We ran HSE06 on r2SCAN geometries on an O atom (bonded to 2 In and 1 Ga; 2.56 Å from the defect) at interstitial H (charge +1; as a hydroxyl; nearest metals In at 2.5 Å, In at 2.5 Å, In at 2.7 Å, Zn at 3.0 Å and In at 3.3 Å) in amorphous phase of In-Ga-Zn-O with 2:1:2 cation stoichiometry (remark: such values missed their lab check; a learned potential made the glass) and found that its quadrupole coupling C_Q of ¹⁷O is 5.49 MHz.